Calculated properties

Task: estimate the r2SCAN meta-GGA result for Nb2Cr2C3 in C2/m.
Answer: net moment 0.00 μB/atom